First-principles data

1. H-covered Si(001)-2×1, reaction GeH2(g) + H* → GeH3* (insertion in a surface bond) at a surface Ge atom next to Ge, 2.36 nm² cell: ωB97M-V//r2SCAN+rVV10 with a CCSD(T) cluster correction (remark: not checked against measurements) adsorption energy of the reactant before it reacts (negative values mean binding) -0.90 eV, reaction energy from separated reactants to product -2.23 eV